Computed values

CaNiSn (space group P4/nmm), in the CaNiGe lattice by r²SCAN → DOS near EF (about ±0.2 eV) 0.668 states/eV per atom
Cu2Si (space group Fm-3m) by LDA → DOS near EF (about ±0.2 eV) 0.355 states/eV per atom, ⟨vF⟩ 10.88 10⁵ m/s
SrCuAsF (space group P4/nmm), shear strain of +3.38% between the [100] and [001] directions by PBEsol+D3(BJ) → DOS near EF (about ±0.2 eV) 0.381 states/eV per atom
Mn3Co (space group P63/mmc) by LDA → DOS near EF (about ±0.2 eV) 1.133 states/eV per atom
YPd (space group Cmcm), ε_[010] = +1.2%, uniaxial by WC → DOS near EF (about ±0.2 eV) 0.693 states/eV per atom, ⟨vF⟩ 4.713 10⁵ m/s
Ta2Nb4CN2 (space group C2) by AM05 → DOS near EF (about ±0.2 eV) 0.329 states/eV per atom
La2CoSn (space group R3m), (11-20) biaxial strain, ε = +1.6% by HSE → DOS near EF (about ±0.2 eV) 0.840 states/eV per atom, ⟨vF⟩ 2.170 10⁵ m/s, E_strained − E_unstrained 1.797 meV per atom, mean in-plane normal stress in the tension-positive convention 0.615 GPa
Zr2NbC2N (space group I4/mmm) by LDA → DOS near EF (about ±0.2 eV) 0.325 states/eV per atom